Compound, Symmetry, System, Method, Remark, Result
LiAlTe2 (lithium aluminum ditelluride), I-42d, -, LDA, doubtful: it includes the strain energy of another functional's geometry, formation energy -0.69 eV per atom
InS, -, sheet, GGA-PBEsol, -, electron affinity (EA) 4.52 eV